First-principles data

Crystal & Symmetry & Functional & Result \\
\hline
Au$_4$MnGa & Cmmm, #65 & r2SCAN & N(E) within ~0.2 eV of E$_F$ 0.283 states/eV per atom; degree of spin polarisation around E$_F$ -7.36 %; G$_H$ 20.78 GPa; E$_{VRH}$ 59.16 GPa; highest spin moment of any atom 4.232 Bohr magnetons; Poisson's ratio (Voigt–Reuss–Hill average) 0.424 \\
SrAuGa$_6$ & P4/mmm, #123 & PBEsol & cell volume per atom 19.8 Å³ per atom \\